Calculated properties

optB88-vdW//rev-vdW-DF2 predicts that cyclo[CCCH2CH2CH(O)CCHCH]* on Ir(100) (remark: the same calculation in rev-vdW-DF2 missed its lab check) has a ΔEf (vs. H2O(g), CH4(g), H2(g)) of 7.12 eV.